We ran ωB97X-D3(BJ) on gaseous Mo(C2Me2)(CO)5⁺ (doublet, cation of: (2-butyne)pentacarbonylmolybdenum) and found that its lowest Hirshfeld ligand spin population ρ_s(CO) is 0.00 and its highest spin population of a single coordinated CO from Hirshfeld analysis is 0.12.